DFT results

## MgGa2O4 (space group R3m)
r2SCAN results
K/G: 2.09
longitudinal wave speed cL: 7.62 km s⁻¹
transverse elastic wave velocity vt: 4.12 km s⁻¹
average sound speed v_avg: 4.59 km s⁻¹
θD: 630 K
lower limit of lattice thermal conductivity: 1.9 W/(m·K)

## B5Ba2Ru3 (space group No. 5)
r2SCAN results
shear modulus μ: 64.1 GPa
E: 168 GPa
ν: 0.31
mass per unit volume: 6.91 g/cm³
inverse volume compressibility: 143 GPa
universal elastic anisotropy index: 1.6